Calculated properties

Crystal; Symmetry; System; Theory; Remark; net magnetization [Bohr magnetons per atom]; experimental value
Nb2VMoO6; R3; -; PBE; -; 0.27; -
monoclinic CrNiO4; C2/m; -; LDA; -; 0.32; -
rhombohedral MnPSe3; R-3; -; LDA; not the ground state; 0.91; -
orthorhombic MnNb(010); Cmmm; 11.1 Å thick film; PBEsol; -; 0.36; -
orthorhombic Ni5Pt(100); Cmmm; 7.2 Å thick film; PBE; -; 0.64; -
L10 NiFe; P4/mmm; (101) surface, 6.2 Å film; r2SCAN+rVV10; -; 1.82; -
Cu2Sb-type AlMnGe(100); P4/nmm; 5.8 Å thick film; PBEsol; -; 0.73; -
WN; -; (11-20) film, about 7 Å thick, with Cr for the outermost W; revPBE; -; 0.49; -
rhombohedral Al2Cu3Co3(10-10); R-3m; 3.5 Å thick film; PBEsol; -; 0.33; -
CoNi2; P-3m1; -; r2SCAN; -; 1.06; -
Al2Cu2Pt; -; film with its surfaces parallel to the (001) planes, thickness ≈ 13 Å, indexed as {110} in the underlying tetragonal cell, Co substituted for the outermost Cu; PBE; -; 0.12; -
cubic Tl3Gd; Pm-3m; -; PBE; -; 1.75; -
B2 FeCo(110); -; 9.9 Å thick film; PBEsol; -; 2.24; -
LiNiO2; C2/m; (100) surface, 7.1 Å film; PBEsol; -; 0.25; -
monoclinic Ga2FeMnF10; C2/m; -; r2SCAN+rVV10; -; 0.64; -
cubic GdN; Fm-3m; -; PBEsol; -; 3.50; saturation moment per atom = 3.5 μB